Compound & Space group & Method & Remark & Valence band maximum below the vacuum level [eV] \\
\hline
Nd$_2$NiPtO$_6$(011) surface & No. 14 & r2SCAN & 4f levels left out & 4.42 \\